1. rhenium iron boride ReFeB₂ (Amm2, No. 38), constrained to the MnFeB₂ lattice: MS-B86bl calculated bandgap energy 0.00 eV
2. strontium silver selenide SrAg₂Se₂ (P3̄m1, No. 164): HISS+SOC average volume per atom 24.9 Å³/atom